Calculated properties

Q: What does r2SCAN give for S on P's site at the In core of the Lomer edge dislocation in InP (F-43m) (Burgers vector 1/2⟨110⟩, line along ⟨110⟩, glide plane (001), core structure: 5/7 ring, one defect per 16.7 Å of line) (remark: the crystal between the cell's cores is strongly sheared)?
A: The distance from S to its nearest atom (at the core, charge +1) is 2.52 Å, the Löwdin charge of S (at the core, charge +1) is -0.26 e, the distance of its best site from the core's centre (charge +1) is 3.9 Å and the excess Voronoi volume of its best site in the clean core (charge +1) is -5.5 %.

Task: estimate the r2SCAN result for titanium replacing silicon in sinoite (disilicon dinitride oxide) (spin magnetic moments of 1 and 2 μB in charge states -1 and -2, respectively) (remark: one charge is never the lowest (negative U); the spin is unsure; one charge would lose its carrier to a band; such values missed their lab check).
Answer: relaxation energy (charge -1, from the geometry of charge -2) 0.85 eV, Huang Rhys factor (charge -1, from the geometry of charge -2) 15, effective phonon energy (charge -1, along the -1/-2 configuration coordinate) 47 meV, effective phonon energy (charge -2, along the -1/-2 configuration coordinate) 42 meV and emission width at 0 K (hole capture at charge -2) 0.58 eV

Task: estimate the DD-PBE0 result for H at an interstitial site in amorphous Sn-Zn oxide (Sn:Zn = 1:1 at. ratio) (remark: a learned potential made the glass; not checked against measurements).
Answer: standard deviation over samples of the transition level (+1/-1, between each charge's most stable site, counting only the hydride at -1) 0.08 eV

Q: What does PBEsol on HSE06 geometries give for nitrogen replacing oxygen next to tungsten replacing hafnium in HZO (Pc) (polar orthorhombic phase, Hf and Zr in alternate (001) planes, charge 0, spin 1/2, on the O site with 2 Hf and 1 Zr at a mean 2.11 Å, about C1 symmetry, nucleus: Hf with 7 O at 2.02 to 2.31 Å, 3.77 Å from the atom with the most spin) (remark: hardly checked against measurements for such a metal; the isotropic part lacks core polarization)?
A: The isotropic ¹⁷⁷Hf hyperfine coupling a is 3.36 MHz and the axial ¹⁷⁷Hf hyperfine coupling b (A∥ = a + 2b) is 0.75 MHz.

Q: What does RPBE//rev-vdW-DF2 give for SiH3Cl(a) → SiH2Cl(a) + H(a) on Si-terminated t-WSi2(112) predosed to a coverage of 6.4 Br atoms/nm² (surface cell area 1.24 nm²) (remark: the layer has a lower arrangement that the search missed; the surface itself rearranges; the layer rearranges into a higher form than its reference, and a lower one may exist; the clean surface's value is doubtful; it binds differently on the clean surface)?
A: The energy of the transition state less that on the clean surface, both relative to the gas is 1.71 eV.

Q: What does CCSD(T)//ωB97X-D3(BJ) give for gaseous SeCl(NEt2) (name: chloro(diethylamido)selenium) (remark: not checked against measurements)?
A: The vertical ionization energy is 8.58 eV, the adiabatic electron affinity (the anion is in loosely held pieces) is 1.75 eV and the anion vertical detachment energy (the anion is in loosely held pieces) is 4.25 eV.

Task: estimate the r²SCAN+rVV10 result for a surface O atom (bonded to Ga, and to C of the adsorbate; 0.1 Å below the adsorbate-free surface's top heavy atom) beside reacted hexafluorobutadiene (split into F (on Ga) and C4F5 (on Ga and O)) on clean β-Ga2O3(010) slab (adsorbed at an areal density of 0.73/nm²) (remark: the surface is metastable, as it has a lower form; other products may be lower).
Answer: bond length O-Ga 2.10 Å and bond length O-C (to the adsorbate) 1.22 Å

Task: estimate the PBEsol ΔSCF on r²SCAN+rVV10 geometries result for a C atom (bonded to H and 2 C, and to Ru of the surface) of intact adsorbed 2,2,6,6-tetramethyl-3,5-heptanedione (enol) on adsorbate-free Ru (0001) facet (adsorbed at an areal density of 0.63/nm²) (remark: its lab check passed, but had no case like this).
Answer: core-level C 1s binding energy (from the Fermi level, calibrated to one measured line) 284.33 eV

Q: What does PBEsol give for the band of the C-C stretch of CH bonded to two C and Ru (mixed with the skeletal bend at CH bonded to two C and Ru; bend of CH bonded to two C and Ru; the lower in wavenumber of 2 such; one mode per cell) at the reacting site after the step Ru(chd)(CO)3 → Ru(chd)(CO)2* + CO (chd = 1,3-cyclohexadiene) on α-cristobalite SiO2(101) slab bearing 4.9 single silanols (≡Si-OH) per square nanometer of surface (cell area 1.6 nm²) (remark: the product may have lower forms)?
A: The mean length of the stretching bonds is 1.433 Å.

Task: estimate the RPBE//r²SCAN+rVV10 result for the reaction InCH3(g) + NH2* → NH(InH(CH3))* (insertion in a surface bond) at a surface Al atom on (0001) surface of AlN, hydrogen-terminated away from the reaction site (three out of four top-layer atoms carry H, as does an Al next to the site, 1.00 nm² simulation cell) (remark: not checked against measurements; a higher saddle may lie on the way; a lower path may exist; the path was followed in a higher electronic state; the surface rearranged as it relaxed).
Answer: activation barrier (from the adsorbed state) 2.89 eV, transition-state energy (relative to the separated reactants) 1.21 eV and reverse barrier 1.75 eV

Q: What does r2SCAN give for the F-for-O substitution in amorphous In-Zn oxide with 2 In to every 1 Zn (at an O site with original Zn–O bonds of 1.89 and 1.98 Å and In–O bonds of 2.15 and 2.18 Å) (remark: a learned potential made the glass; not checked against measurements; one site in one model; includes a lasting rearrangement of the glass)?
A: The reaction energy of filling the O vacancy (negative if favourable) (from ½F2, charge +2 when empty and +1 when filled, Fermi level at the conduction band minimum) is -3.67 eV.

Task: estimate the HSE06 ΔSCF on r²SCAN+rVV10 geometries result for an F atom (in F5W; bonded to W; F-W 1.84 Å; one of 2 alike) of the adsorbed product of the step O-H* + WF6 → O-WF5* + HF on hydroxylated (111) surface of bixbyite-type In2O3 with a bridging OH coverage of 3.4 nm⁻² (adsorbed at an areal density of 0.56/nm²) (remark: not checked against measurements; the product may have lower forms; less sure, as electrons probably drifted into a level that the hole pulls down).
Answer: core-level F 1s binding-energy shift (relative to F bonded to W in gaseous WF6) -2.65 eV